When the gas-phase dissociative electron attachment e⁻ + i-C4H10 → iPr + CH3⁻ (parent molecule: isobutane) is calculated with B2GP-PLYP-D3(BJ)//ωB97X-D3(BJ) (remark: not checked against measurements), the thermochemical threshold energy at 0 K is 3.63 eV.
We ran CCSD(T)//ωB97X-D3(BJ) on the gas-phase dissociative electron attachment e⁻ + HCOOH → HOCO⁻ + H (parent molecule: formic acid) (remark: not checked against measurements) and found that its thermochemical threshold energy at 0 K is 2.74 eV.
When the gas-phase dissociative ionization e⁻ + AsH(CF3) → AsH⁺ + CF3 + 2 e⁻ is calculated with PBE0-D3(BJ)//ωB97X-D3(BJ) (remark: not checked against measurements), the thermochemical threshold energy at 0 K is 12.07 eV.
When the gas-phase dissociative ionization e⁻ + HfCp2F2 → HfCp2F + F⁺ + 2 e⁻ is calculated with r2SCAN-D4//ωB97X-D3(BJ) (remark: not checked against measurements), the thermochemical threshold energy at 0 K is 23.77 eV.